First-principles data

TlAs(110) surface in #216, 6.7 Å thick film by MACE-MPA-0 (machine-learned potential) => surface energy σ 0.32 J/m^2
BaSiN<sub>2</sub> in #14 by GGA-PBE => cell parameter a 6.449 Å, unit-cell parameter b 7.652 Å, lattice constant c 5.657 Å
ordered WS<sub>1.5</sub>Se<sub>0.5</sub> in #8, 2D sheet, 1 ML by GGA-PBE (remark: doubtful) => E<sub>vac</sub> − E<sub>VBM</sub> 5.73 eV
Si<sub>4</sub>Ge<sub>3</sub>C in #160, Sb substitutional on Si (site 2 of 2), (111)-oriented, in-plane biaxial strain of +3%, 1 of 16 sites doped by GGA-PBE (remark: doubtful: it includes the strain energy of another functional's geometry) => substitutional energy 0.92 eV
AgAu<sub>4</sub>Y in #216, neutral Y on the Au site, supercell size: 24 atoms, reference: pure elements by GGA-PBE (remark: doubtful: it includes the strain energy of another functional's geometry) => defect formation energy -0.33 eV
HgTiN2 in P3m1, (11-20) surface, 6.9 Å film by GGA-PBE => avg. NN distance r<sub>NN</sub> 1.916 Å, geometric slab thickness excluding atomic radii 5.468 Å, closest atom–atom distance 1.752 Å
HgCdSTe in #3, Bi substitutional on Te (next to 2 Cd and 2 Hg), substitution level 1/6 by MACE-MPA-0 (machine-learned potential) => substitutional energy 0.67 eV
dicalcium cuprate (Ca<sub>2</sub>CuO<sub>3</sub>), film with its surfaces parallel to the (001) planes, slab thickness of about 12 Å by r²SCAN (remark: doubtful) => density of states N(E) averaged over approximately E<sub>F</sub> ± 0.2 eV 0.112 states/eV per atom
MgCaGe<sub>2</sub>Si<sub>2</sub> in #160 by GGA-PBEsol => density of states N(E) averaged over approximately E<sub>F</sub> ± 0.4 eV 0.223 states/eV per atom
ordered Al<sub>0.75</sub>In<sub>0.25</sub>As in #215 by HSE06+D3(BJ) => computed energy band gap 1.99 eV
GaIn<sub>2</sub>AlN<sub>4</sub> in #6 by PET-MAD-S 1.6 (machine-learned potential) => polycrystalline transverse sound velocity 3.615 km s⁻¹, Debye temperature from elastic constants 508.7 K
ordered PbS<sub>0.4</sub>Se<sub>0.6</sub>(100) surface in #139, 4.3 Å thick film by GGA-PBE (remark: doubtful: it includes the strain energy of another functional's geometry) => surface energy σ 0.18 J/m^2